First-principles data

## Sn2Ge3Si7 (space group Pm), neutral Ge-on-Si antisite (site 4 of 7), 24-atom cell, from the pure elements
SCAN results
remark: doubtful: it includes the strain energy of another functional's geometry
defect formation enthalpy ΔHf: -0.12 eV

## AlNaCs2F6 (space group No. 225), neutral Na on the Al site (NaAl), supercell of 40 atoms
r2SCAN meta-GGA results
mean radial displacement of the defect's first coordination shell (positive outward): 0.341 Å
max. displacement of host atoms: 0.341 Å

## rhombohedral Bi2Se3, Ta dopant on a Bi site (TaBi), substitution level 1/14
r2SCAN+rVV10 results
remark: doubtful: the moment doesn't fit the electron count, so bands are partly filled on this k-mesh
total magnetization of the cell: 1.5 μB
highest spin moment of any atom: 0.782 μB

## Sc3TiN4 (space group Cmmm), neutral N interstitial, 32-atom cell, from the pure elements
r2SCAN+rVV10 results
defect formation enthalpy ΔHf: 3.39 eV

## Ta2ZrHfGe2 (space group No. 107), Nb dopant on a Ta site (NbTa), substitution level 1/10
r2SCAN meta-GGA results
a: 3.862 Å
cell length c: 14.82 Å
avg. dopant–NN distance (8 neighbors): 2.757 Å
relative change in volume per atom: 0.018 %

## Ba3SrPBr5 (space group Imm2)
optB88-vdW results
remark: doubtful: it includes the strain energy of another functional's geometry
formation energy: -2.44 eV atom⁻¹

## CdMgSe2 (space group No. 156)
r2SCAN meta-GGA results
a: 4.282 Å
cell length c: 20.85 Å

## Pt3VS3Se5 (space group No. 8), 2D form, 2 layers thick
r2SCAN+D3(BJ) results
average nearest-neighbor distance: 2.419 Å
z_max − z_min of the atomic positions: 8.774 Å
mean interlayer spacing ⟨d⟩: 5.648 Å